Simulation summary

| Compound | Space group | Functional | Density [g/cm³] | Mean distance to the nearest neighbour [Å] | Lattice constant a [Å] | Lattice constant b [Å] | Lattice constant c [Å] | Mean distance from the Bi site to its 9 nearest neighbours [Å] |
|---|---|---|---|---|---|---|---|---|
| ordered Ca₄NBiTe₀.₅Se₀.₅ | #38 | HSE | 4.448 | 2.642 | 6.768 | 6.752 | 15.90 | 3.334 |